Q: What does PBEsol on HSE06 geometries give for interstitial Ru in monoclinic hafnium oxide (space group P2₁/c) (charge -1, spin 1/2, about C1 symmetry, nucleus: Ru with 4 O at 2.04 to 2.28 Å and 5 Hf at 2.59 to 2.76 Å, part of the defect and with the most spin) (remark: not checked against measurements; this charge is never the stable one)?
A: The e²Qq/h for ¹⁰¹Ru is 188 MHz.